Simulation summary

According to DFT (PBEsol), Ru$_{3}$Co$_{2}$RhAl$_{6}$ (space group No. 65) (remark: doubtful: it relaxed to a cell whose proportions differ from the given one's by over 8%) has a N(E) within ~0.4 eV of E$_{F}$ of 0.566 states/eV per atom, an isotropic shear modulus μ (Hill approximation) of 117.9 GPa, a Hill-averaged Young's modulus of 297.2 GPa, a highest Γ-point phonon frequency of the simulation cell of 388.8 cm^-1, a mixing energy relative to RuCoAl$_{2}$ and RuRhAl$_{2}$ in the P4/mmm structure of 7.798 meV/atom and a ν$_{VRH}$ of 0.261.
According to rev-vdW-DF2, RhAl$_{3}$S$_{6}$(11-20) surface (space group No. 148) (12.0 Å film) has an electron affinity of 5.59 eV.
At the hybrid DFT (HSE06) level, Mg$_\text{Ca}$ (12-fold site) in Ca$_{3}$Au$_{2}$Zn$_{2}$Sb$_{4}$ (space group No. 164) (1 in 9) (remark: doubtful: it includes the strain energy of another functional's geometry) shows a substitution energy E$_{sub}$ of 2.27 eV.
According to hybrid DFT (HSE06), Rh$_{2}$Ni$_{3}$ (space group No. 71) has a calculated band gap of 0.00 eV.
At the DFT (r2SCAN) level, CrPdPt$_{2}$ (space group No. 123) shows a mean atomic volume of 14.7 Å³/atom.
According to DFT (PBEsol), Sc$_{4}$ZrCu$_{5}$ (space group No. 123) has a bulk modulus B of 103 GPa.
According to MS0, NbMoO$_{5}$ (space group No. 129) has a mean atomic volume of 14.2 Å³/atom.
According to DFT (PBEsol), the (110) surface of Fe4PtPd2Ni3 (space group P4mm) (5.5 Å film) has a N(E) within ~0.2 eV of E$_{F}$ of 1.032 states/eV per atom, a spin polarization near the Fermi level of -53.83 % and a maximum spin magnetic moment on a single atom of 3.085 μ_B.
At the r²SCAN+D3(BJ)-ATM level, F$_\text{O}$ (next to 2 Nb) in KNbO$_{3}$ (space group No. 99) (1 in 24) (remark: doubtful) shows a substitution energy E$_{sub}$ of -0.94 eV.
According to PET-OMat-S (machine-learned potential), W$_{4}$CoCuAl$_{10}$ (space group No. 47) has a bulk modulus B of 149 GPa.
At the hybrid DFT (HSE06) level, Y$_{4}$ZnC$_{2}$Bi (space group No. 187) (remark: doubtful: it includes the strain energy of another functional's geometry) shows an E$_{f}$ of -0.50 eV atom⁻¹.
At the HSE12s level, Al substituting for Zn in KZnSb (space group P-6m2) (1 in 8) (remark: doubtful) shows a total spin magnetic moment of the cell of 0.000 μ_B and a maximum spin magnetic moment on a single atom of 0.000 μ_B.
At the hybrid DFT (HSE06) level, Cs$_{2}$N$_{3}$Br (space group No. 127) shows a cell length a of 6.421 angstrom, a c-axis length of 8.373 angstrom, a crystallographic density D$_{x}$ of 3.730 g cm⁻³, a mean NN distance of 2.317 angstrom and a smallest interatomic separation of 1.169 angstrom.
At the SG4 level, Zr$_\text{Ta}$ in TaCu$_{2}$ (space group No. 191) (1 in 12) shows a N(E) within ~0.4 eV of E$_{F}$ of 0.315 states/eV per atom.
According to r²SCAN+SOC, Ti$_\text{Ta}$ in Ta$_{4}$CuGa (space group No. 124) (1 in 16) has a N(E) within ~0.4 eV of E$_{F}$ of 0.698 states/eV per atom.
According to DFT (r2SCAN), the (010) surface of Ba2PtSi (space group Amm2) (10.1 Å film) has a calculated band gap of 0.00 eV.
According to DFT-LDA, a neutral Li interstitial in BeCdGe2As4 (space group I-4) (32-atom cell) has a calculated electronic gap between occupied and empty levels of 0.000 eV.
At the hybrid DFT (HSE06) level, HgGa$_{4}$P$_{4}$Se (space group No. 160) shows a cell length a of 3.916 angstrom, a c-axis length of 49.27 angstrom, a crystallographic density D$_{x}$ of 5.195 g cm⁻³, a mean NN distance of 2.387 angstrom and a smallest interatomic separation of 2.372 angstrom.
At the DFT (PBEsol) level, the (110) surface of Au2Ag8Zn (space group C2/m) (7.8 Å film) shows a surface energy of 1.22 J/m2.
According to DFT (PBEsol), Ag$_\text{Pt}$ in Cs$_{3}$PtH$_{5}$ (space group No. 127) (1 in 4) has a calculated maximum gap around the Fermi energy of 1.007 eV and a calculated electronic gap between occupied and empty levels of 0.394 eV.
At the DFT (r2SCAN) level, BaTiH$_{4}$(11-20) surface (space group No. 166) (6.9 Å film) shows a z$_{max}$ − z$_{min}$ of the slab's atomic positions of 6.262 angstrom and a smallest interatomic separation of 1.831 angstrom.
At the DFT (PBEsol) level, Ta$_{3}$TiC$_{3}$Si (space group No. 8) shows a N(E) within ~0.2 eV of E$_{F}$ of 0.342 states/eV per atom, an isotropic shear modulus μ (Hill approximation) of 101.2 GPa, a Hill-averaged Young's modulus of 252.8 GPa, a ν$_{VRH}$ of 0.249, a longitudinal sound velocity v$_{l}$ (polycrystalline) of 5.338 km s⁻¹ and a v$_{t}$ (polycrystal) of 3.085 km s⁻¹.
According to r²SCAN+D3(BJ), Br$_\text{O}$ (next to 2 Sc and 1 Ta) in wolframite-type ScTaO$_{4}$ (1 in 16) has a total spin magnetic moment of the cell of 1 μ_B.
At the DFT (r2SCAN) level, Ni$_\text{Ag}$ (site 3 of 5) in Ag$_{5}$In$_{3}$ (space group No. 156) (1 in 20) shows a N(E) within ~0.4 eV of E$_{F}$ of 0.368 states/eV per atom.
According to hybrid DFT (HSE06), MnBiSe$_{2}$I (space group No. 12) (remark: not the ground state) has a calculated maximum gap around the Fermi energy of 1.841 eV, a calculated electronic gap between occupied and empty levels of 1.841 eV and a maximum spin magnetic moment on a single atom of 4.534 μ_B.
According to r²SCAN+rVV10, C_N in Au1 Li7 N2 (space group Cmmm, #65) (1 out of 12) has a total spin magnetic moment of the cell of 1.009 μ_B and a maximum spin magnetic moment on a single atom of 0.586 μ_B.
At the hybrid DFT (HSE06) level, CdZn3S2Se2 (space group R3m) shows a calculated maximum gap around the Fermi energy of 2.368 eV and a calculated electronic gap between occupied and empty levels of 2.368 eV.
According to SevenNet-0 (machine-learned potential), TiRuRhIn (space group No. 216) has an E$_{f}$ of -0.58 eV atom⁻¹.
At the vdW-DF3-opt2 level, a (110) film of Ta8Zn (about 14 Å thick) shows a N(E) within ~0.2 eV of E$_{F}$ of 0.951 states/eV per atom.
At the DFT (PBEsol) level, Ti$_{2}$MoCu (space group No. 123) shows a N(E) within ~0.4 eV of E$_{F}$ of 0.955 states/eV per atom.
At the DFT (PBEsol) level, V$_\text{Mg}^{0}$ in MgPt$_{6}$Bi (space group No. 123) (32-atom cell) shows a N(E) within ~0.4 eV of E$_{F}$ of 0.585 states/eV per atom.
At the vdW-DF-cx level, inverse Heusler Mn$_{2}$CoGe(110) surface (8.0 Å film) (remark: doubtful) shows a N(E) within ~0.2 eV of E$_{F}$ of 0.866 states/eV per atom and a maximum spin magnetic moment on a single atom of 3.127 μ_B.